Simulation summary

KGaMo$_{2}$O$_{8}$ (space group P$\bar{3}$) by r2SCAN => computed band gap 4.43 eV